## europium orthovanadate in I4_1/amd
DFT (r2SCAN) results
formation enthalpy: -2.98 eV/atom

## Ba2Mn3CoAs4 in Ibam
DFT (r2SCAN) results
maximum magnetic moment on an individual atom: 3.91 μB
μ_0M: 0.00 T
magnitude of the spin polarisation P at the Fermi energy: 0.0 %
energy of the lowest non-ferromagnetic order relative to the ferromagnetic state: -264 meV per magnetic atom

## Li2Ni3CuGe2 in R3m
DFT (r2SCAN) results
compression modulus: 135 GPa

## K3MnFeS4 in P1
hybrid DFT (HSE06) results
calculated minimum vertical gap between the valence and conduction bands: 2.66 eV
theoretical density: 2.26 g/cm³

## potassium nitride in P4/mmm
r2SCAN+rVV10 results
theoretical density: 1.25 g/cm³
energy above the lowest-energy combination of other phases: 491 meV atom⁻¹
atomization energy per atom: 1.50 eV/atom
total density of states (TDOS) at E_F: 0.09 per eV per atom

## LuRh3C in Pm-3m
DFT (r2SCAN) results
compression modulus: 224 GPa

## HSBr in P2_1
r2SCAN+D4 results
atomic volume: 20.8 Å3/atom

## BeAl2VO6 in Pnma
r2SCAN+U results
atomic volume: 8.6 Å3/atom